Simulation summary

1. tetragonal Cu2MgGaS4 [I-42m]: DFT-r2SCAN 66 component of the elastic stiffness tensor in Voigt notation 20.6 GPa
2. tetragonal Ca2CuAu3Al4 [P-4m2]: DFT-r2SCAN 44 component of the elastic stiffness tensor in Voigt notation 13.1 GPa